Simulation summary

Compound & Functional & Remark & Ionic part of the static dielectric constant \\
\hline
amorphous In2O3 (in cells of 150 atoms) & r²SCAN & a learned potential made the glass; sensitive to soft modes & 12.4 \\